At the PBEsol on rescaled r2SCAN geometries level, brittle cleavage on a (111) plane containing an interstitial boron layer in aluminum (Al) in Fm-3m, no. 225 (boron sheet concentration 3.63/nm², equivalent to 1 in every 4 primitive planar cells, neutral supercell, split at an interlayer distance of 2.30 Å) (remark: not checked against measurements) shows a change in relaxed work of separation per B atom (bulk-to-surface segregation energy, negative if embrittling) of -0.05 eV, a relative change in relaxed work of separation with respect to the pure crystal of -1.6 % and a relaxed W_sep (total for the two surfaces) of 1.924 J m-2.